First-principles data

| Formula | Case | Functional | Result |
|---|---|---|---|
| 4H-SiC | C–O defect pair (C(i)–O(i)), 4H polytype, charge -1, Cs symmetry | PBEsol at r²SCAN's lattice | length of the defect's C-C bond 1.407 angstrom; length of the defect's O-C bond 1.411 angstrom |
| ferroelectric orthorhombic HfO2 | C–C defect pair (C(O)–C(O)), charge 0, at a 4-fold site of O, C1 symmetry | RPBE at r²SCAN's lattice | length of the defect's C-C bond 1.383 angstrom |